Simulation summary

r2SCAN+rVV10 run on Fm-3m RbH(100) on F-43m ZnTe(110), fit 2 finished: work of separation per unit area = 0.161 J/m2, minimum distance across the interface d_min = 3.63 angstrom, interface dipole = -0.569 eV
r2SCAN+rVV10 run on P21/m Nb2Se3(10-1) deposited on F-43m CdS(110) (remark: this method failed a lab check: work of separation) finished: work of separation per unit area = 0.381 J/m2